DFT results

Compound & Space group & System & Functional & Remark & Result \\
\hline
monoclinic Ta$_{2}$Se$_{3}$ & P2$_{1}$/m & (1 1 0) facet, 5.9 Å thick & r²SCAN+SOC & - & computed smallest direct gap 0.203 eV \\
wurtzite-derived ZnSiN$_{2}$ & - & Sb at the N position (site 2 of 2), 1/16 substitution & vdW-DF-cx & doubtful: it includes the strain energy of another functional's geometry & substitution energy 7.3 eV \\
Sr2CuAsO & P21/m & - & PBEsol & - & electron effective mass 0.78 electron masses \\
rhombohedral FeCo$_{2}$Ni$_{4}$ & R3m & - & PBEsol & - & density of states within about 0.4 eV of the Fermi level 1.163 states/eV per atom; spin polarisation near the Fermi level -56.60 %; largest spin moment on one atom 2.443 μB \\
cubic K$_{2}$NbSnO$_{6}$ & Fm-3m & neutral Nb monovacancy, simulation box of 40 atoms & HSEsol & - & density of states within about 0.4 eV of the Fermi level 0.601 states/eV per atom \\
monoclinic MgCd$_{7}$Se$_{6}$Te$_{2}$ & C2 & neutral Li interstitial defect, 32-site supercell, all Δμ = 0 relative to the elemental phases & r²SCAN-L & doubtful: it includes the strain energy of another functional's geometry & formation energy 0.0 eV \\
BaCa3Pd & Pm-3m & neutral Ba vacancy, 40-atom cell & r2SCAN & - & density of states within about 0.4 eV of the Fermi level 0.849 states/eV per atom \\
HfTa5Mn6 & Cmmm & - & optPBE-vdW & - & computed band gap 0.0 eV \\
Mg9Si5 & P63/m & Cd substituting for Mg (4-fold site), 1 in 18 & r2SCAN & - & lattice constant a 7.138 Å; lattice constant c 12.30 Å; mean distance from the doped site to its 4 nearest neighbours 2.756 Å; change in volume per atom 0.060 % \\
orthorhombic LaYbO$_{3}$ & Pnma & neutral O monovacancy (4-fold site), simulation box of 40 atoms & PBEsol & doubtful & density of states within about 0.4 eV of the Fermi level 3.078 states/eV per atom \\
tetragonal Sc$_{2}$NiAl$_{4}$Si$_{2}$ & I4/mmm & (1 0 1) facet, 7.8 Å thick & r2SCAN & - & mean distance to the nearest neighbour 2.517 Å; distance between the film's outermost nuclei 7.095 Å; shortest distance between two atoms 2.380 Å \\
NaSO4 & P-1 & (001) surface, 17.3 Å film & LDA & - & electron affinity 3.0 eV \\
monoclinic BaInTaO$_{5}$ & C2/c & neutral Ba monovacancy, 32-site supercell, all Δμ = 0 relative to the elemental phases & PET-OMat-S (machine-learned potential) & - & formation energy 8.9 eV \\
orthorhombic Ca$_{2}$AgGa$_{6}$Sn & C222 & Sr at the Ca position, 1/6 substitution & SOGGA11 & doubtful: it includes the strain energy of another functional's geometry & substitution energy -0.1 eV \\
Ti2WCo3Ge3 & Amm2 & (010) surface, 5.2 Å film & PBEsol & - & magnetic moment 0.1 μB per atom \\
Ba3Sr & Cmcm & (001) surface, 6.8 Å film & HSE12s & - & work function 2.3 eV \\